| Compound | Space group | System | Method | Result |
|---|---|---|---|---|
| W3Pt11 intermetallic | Pm, no. 6 | - | DFT (PBEsol) | density of states within about 0.4 eV of the Fermi energy 0.701 states/eV per atom |
| TaTiV3Cu intermetallic | R3m, no. 160 | - | DFT (r2SCAN) | density of states within about 0.4 eV of the Fermi energy 1.113 states/eV per atom; mixing enthalpy with respect to R-3m Ti2V3Cu and R-3m Ta2V3Cu 4.809 meV/atom |
| κ-carbide Co3AlC | - | - | hybrid DFT (HSE06) | density of states within about 0.4 eV of the Fermi energy 0.308 states/eV per atom |
| La5Ru2Au intermetallic | Fmmm, no. 69 | neutral Au vacancy (V_Au), 32 atoms/cell | v2-sregTM | density of states within about 0.4 eV of the Fermi energy 0.955 states/eV per atom |